First-principles data

Al$_2$TeSe$_4$ in I4/m, No. 87 / r²SCAN+rVV10 / rigidity modulus: 25 GPa / Young's modulus (Y): 56 GPa
Rh$_3$HgPbS$_2$ in R$\bar{3}$m, No. 166 / r2SCAN / rigidity modulus: 42 GPa / Young's modulus (Y): 110 GPa
tetragonal NbO(PO$_4$) / r2SCAN / rigidity modulus: 59 GPa / Young's modulus (Y): 134 GPa
Y3Ni4Ga4 in Immm / r2SCAN / rigidity modulus: 38 GPa / Young's modulus (Y): 101 GPa